Computed values

When In6P3As2Sb in Pmm2 is calculated with r2SCAN+D3(BJ), the volume is 27.7 Å³ per atom. We ran r²SCAN on PdBaO₃ in P6₃mc, #186 (under uniaxial strain of -2.4% in the [112̄0] direction) and found that its volume is 14.9 Å³ per atom. We ran PBEsol on FrNiH in Cmcm and found that its volume is 22.8 Å³ per atom. We ran PBEsol on SrPbV2O8 in P-3 (on the lattice of SrGeV2O8) and found that its computed band gap is 2.63 eV. We ran r²SCAN on TlNa₂CsCl₄ in P2/m, #10 (remark: doubtful) and found that its electron effective mass is 1.15 electron masses. We ran PBEsol on CuNi₅ in P4/mmm, #123 and found that its magnetic moment is 0.47 μB per atom. We ran r2SCAN+D3(BJ)-ATM on Hf2SnTiO8 in Cmm2 (remark: without LO-TO splitting) and found that its highest zone-center phonon is 801 cm⁻¹. We ran optPBE-vdW on HgCd₂Se₃ in Cc, #9 ((001) in-plane biaxial strain of +1.5%) and found that its energy relative to the unstrained cell is 2.627 meV/atom and its mean in-plane stress, positive in tension is 1.020 GPa.